compound  case  method  remark  initial-state term of ΔEB(Nb 3d5/2) relative to Nb attached to 5 Cl in NbCl5 gas [eV]
bare α-Al2O3(0001)  Nb atom (in Cl4Nb; bonded to 4 Cl, and to 3 O of the surface) of reacted NbCl5 (split into Cl4Nb (on Al and O) and Cl (on Al)), coverage 0.73 per nm²  r2SCAN ΔSCF on r2SCAN+rVV10 geometries  not checked against measurements; other products may be lower; less sure for a transition metal in a compound  -0.53